Computed values

an O vacancy with added 2 F near the interface of amorphous SiO2 on amorphous InGaZnO4 (model 2), 1.7 Å into the amorphous SiO2 from interface 1 | DFT-HSE06 (remark: one site in one model; not checked against measurements) | binding energy (positive if bound) relative to 2 separate atoms of interstitial F 5.4 Å into the amorphous SiO2 (Fermi level at the CBM of amorphous InGaZnO4) 7.53 eV